DFT results

When La₂FeReN₆ [Fm3̄m] is calculated with r2SCAN, the ΔE_f is -0.66 eV/atom.
We ran r2SCAN on AcFe₂Ge₂ [I4/mmm] and found that its ΔE_f is -0.37 eV/atom.
We ran r2SCAN on Y₂MnFe₃S₆ [C2/m] and found that its ΔE_f is -1.17 eV/atom.
We ran r2SCAN on Mg₂Ti₂NbN₅ [P6₃mc] and found that its ΔE_f is -1.55 eV/atom.